formula; symmetry; functional; total magnetic moment per atom [Bohr magnetons per atom]
FeRhIr; P4/mmm; r2SCAN; 0.00